DFT results

With DFT-PBEsol, we obtain for Pd$_3$PtGe$_2$Ga$_2$ in Pm a density of states at the Fermi level of 0.260 states/eV per atom.